crystal  space group  case  measured  theory  remark  result
Cd4Pd2GaAl  P-6m2  -  -  optB86b-vdW  -  DOS near EF (about ±0.2 eV) 0.228 states/eV per atom
Sn6SiC  P3m1  -0.75% equibiaxial strain in (0001)  -  GFN1-xTB (tight binding)  -  volume per atom 26.2 Å^3/atom
In2GaN2As  P3m1  -  -  DFT-PBEsol  -  volume per atom 17.6 Å^3/atom
Sn6SiO8  F-43m  at 5 GPa  -  hybrid DFT (HSE06)  -  frequency of the lowest Γ-point optical mode (negative values denote imaginary frequencies) -78.95 cm^-1
Na3AgI3Br  Pm-3m  -  -  OFR2  doubtful  directionally averaged hole effective mass (harmonic mean) 0.461 m0
PbGe  Pmma  lattice fixed to that of SnGe  -  optB88-vdW  -  DOS near EF (about ±0.2 eV) 0.250 states/eV per atom; avg. Fermi velocity vF 5.314 10⁵ m/s
V2Co3Ni  Cmmm  at 5 GPa  -  PET-OMat-S (machine-learned potential)  -  frequency of the lowest Γ-point optical mode (negative values denote imaginary frequencies) 141.9 cm^-1
TiNi6In  P4/mmm  -  -  BEEF-vdW  -  volume per atom 12.6 Å^3/atom
SrGaAlTe2S2  Pnc2  -  -  DFT-PBEsol  -  bulk modulus 27 GPa
TlCdFBr2  P2_1/m  -  -  vdW-DF-cx  -  frequency of the lowest Γ-point optical mode (negative values denote imaginary frequencies) 35.11 cm^-1
B2NP  Pmn2_1  -  -  PET-OMat-S (machine-learned potential)  without LO-TO splitting  highest optical phonon frequency at Γ 985 cm^-1
SrCd2Bi2  C2/m  on the lattice of SrZn2Bi2  -  BEEF-vdW  -  computed E_gap 0.00 eV
AuMgBi  C2/m  lattice fixed to that of AgMgBi  -  AM05  -  DOS near EF (about ±0.2 eV) 0.313 states/eV per atom
WFe4  Fmmm  -  -  DFT-PBEsol  doubtful: it relaxed to a cell whose proportions differ from the given one's by over 8%  magnetic moment per atom 1.67 μB per atom
β-tungstia  Pbcn  uniaxial [100] strain of -1%  unstrained WO3 (P21/c): smallest direct gap 3.5 eV (direct optical gap, photoelectrochemical)  hybrid DFT (HSE06)  -  computed minimum direct band gap 2.689 eV; E_strained − E_unstrained -0.580 meV per atom; uniaxial tensile stress (negative in compression) 1.232 GPa
Ba2Rh2Si3Ge3  C2  uniaxial [001] strain of -2.25%  -  DFT (r2SCAN)  -  longest Si bond length in the first coordination shell 2.697 Å; mean transverse normal strain 0.679 %
Ba2SrO3  P-3m1  -  -  DFT (r2SCAN)  -  directionally averaged hole effective mass (harmonic mean) 1.623 m0; G_VRH 42.71 GPa; VRH Young's modulus 108.9 GPa; elastic stiffness c11 134.2 GPa; elastic stiffness c12 51.40 GPa
lutetium sesquitelluride  P2_1/m  -  -  B3PW91  -  computed minimum direct band gap 1.855 eV
palladium(IV) oxide  P6_3mc  -  -  r2SCAN+D3(BJ)  -  volume per atom 11.3 Å^3/atom
In4Al2AsSb5  P3m1  -  -  DFT-PBEsol  -  G_VRH 22.93 GPa; VRH Young's modulus 59.26 GPa; elastic stiffness c11 82.08 GPa; elastic stiffness c12 33.49 GPa; elastic stiffness c13 27.31 GPa; elastic stiffness c33 87.66 GPa
PbHgSSe  P3m1  -  -  DFT (r2SCAN)  -  directionally averaged hole effective mass (harmonic mean) 0.626 m0
RbK2I3  P-3m1  -  -  DFT-PBEsol  -  ΔEf -1.63 eV/atom
HfGa2  P6/mmm  -  -  rev-vdW-DF2  -  ΔEf -0.30 eV/atom
Ga3AlAs4  P3m1  -  -  GFN1-xTB (tight binding)  -  frequency of the lowest Γ-point optical mode (negative values denote imaginary frequencies) 40.29 cm^-1
Zn4SSe3  P-4m2  -  -  hybrid DFT (HSE06)  -  computed minimum direct band gap 2.594 eV
Cs6OTe2  Fm-3m  -  -  GW (G0W0@HSE06)  -  computed E_gap 3.14 eV
Sn3Ge2S10  P-3m1  -2.4% biaxial strain in the (0001) plane, other dimensions held  -  r2SCAN+rVV10  without LO-TO splitting  highest optical phonon frequency at Γ 400 cm^-1
Sr2Ru4Ge2AsP  Amm2  -1% equibiaxial strain in (100)  -  DFT-PBEsol  -  DOS near EF (about ±0.2 eV) 0.446 states/eV per atom; E_strained − E_unstrained 2.437 meV per atom; average in-plane stress (tensile positive) -2.204 GPa
NbCu2  P6/mmm  -  -  HISS+SOC  without LO-TO splitting  highest optical phonon frequency at Γ 243 cm^-1
SrSb2HfO6  R3  -  -  DFT (r2SCAN)  -  computed minimum direct band gap 3.939 eV
CsKIn2O2  Cm  -  -  optB88-vdW  -  volume per atom 26.2 Å^3/atom
Au3Li  Fmmm  -  -  DFT (r2SCAN)  doubtful: two programs disagree under PBEsol  length of lattice vector c 8.342 Å